Computed values

| Formula | Case | Method | Remark | ²⁹Si Fermi contact term [MHz] | Axial component b of the ²⁹Si hyperfine tensor (A∥ = a + 2b) [MHz] |
|---|---|---|---|---|---|
| 4H-CSi | As-F pair (As_Si–F_C), 4H polytype, charge +1, spin 1/2, on the hexagonal site of Si and the quasi-cubic site of C, about C1 symmetry, nucleus: Si with 4 C at 1.88 to 1.90 Å, 2.96 Å from the atom with the most spin | DD-PBE0 on HSE06 geometries | the isotropic part lacks core polarization | -26.3 | -1.89 |